Computed values

formula, space group, functional, result
RhZn, No. 12, DFT (r2SCAN), DOS at the Fermi level 0.39 per eV per atom
HfCuGeAs, P4/nmm, DFT (r2SCAN), Im ε_inter at ħω = 0.5 eV 43; Im ε_inter at ħω = 0.75 eV 38; Im ε_inter at ħω = 1 eV 28; Im ε_inter at ħω = 1.25 eV 23; Im ε_inter at ħω = 1.5 eV 21; Im ε_inter at ħω = 2 eV 17
Y3Ir3Si2, Pnma, DFT (r2SCAN), Y 4d contribution to N(E_F) in states per eV per Y atom 0.55; Ir 5d contribution to N(E_F) in states per eV per Ir atom 0.28; Si 3p contribution to N(E_F) in states per eV per Si atom 0.27
Ni₆Zn₂B, No. 225, DFT (r2SCAN), 3d-projected electron count per Ni site in the occupied bands 8.9; barycentre of the filled part of the Ni 3d band referenced to the Fermi energy -1.75 eV; 3d-projected electron count per Zn site in the occupied bands 10; barycentre of the filled part of the Zn 3d band referenced to the Fermi energy -6.94 eV; 2p-projected electron count per B site in the occupied bands 2.8; barycentre of the filled part of the B 2p band referenced to the Fermi energy -4.76 eV
Mg₃TiRh₄, No. 166, DFT (r2SCAN), "plasma energy 5.20 eV; v_F,rms 6.11 ×10⁵ m/s; ρ_0 × λ 11.5 ×10⁻¹⁶ Ω m²; minimum unscreened plasma frequency 4.94 eV; maximum plasma energy ħω_p 5.33 eV; ρλ product along the best axis 11.0 ×10⁻¹⁶ Ω m²"
YMgPdCu, F-43m, DFT (r2SCAN), formation energy from the elements -0.47 eV/atom
Gd₁₆Ir₄In₄O, No. 216, DFT (r2SCAN), Bader partial charge averaged over Gd sites 1.06 e; Bader partial charge averaged over Ir sites -2.50 e; Bader partial charge averaged over In sites -1.38 e; Bader partial charge averaged over O sites -1.49 e
CeRh₂O₅, No. 62, hybrid DFT (HSE06), computed VBM–CBM gap 1.96 eV
ScZr₂Ru₃, No. 164, DFT (r2SCAN), Sc 3d contribution to N(E_F) in states per eV per Sc atom 0.15; Zr 4d contribution to N(E_F) in states per eV per Zr atom 0.21; Ru 4d contribution to N(E_F) in states per eV per Ru atom 0.19
HfTaMo₆, No. 38, DFT (r2SCAN), Hf 5d contribution to N(E_F) in states per eV per Hf atom 0.36; Ta 5d contribution to N(E_F) in states per eV per Ta atom 0.34; Mo 4d contribution to N(E_F) in states per eV per Mo atom 0.45
Y₆BiAs₃S₂, No. 12, DFT (r2SCAN), computed band gap with SOC 0.00 eV
C₁₀H₈N₄O₂, No. 14, r2SCAN+rVV10, formation energy from the elements -0.01 eV/atom